First-principles data

We ran PBEsol+U on AlVO4 (F-43m, No. 216) (remark: doubtful) and found that its hole mass (harmonic mean over directions) is 1.800 m_e.

When InGa3As3N (Pm, No. 6) is calculated with r2SCAN, the shortest distance from N to its first shell of neighbours is 1.968 Å and the longest distance from N to its first shell of neighbours is 1.968 Å.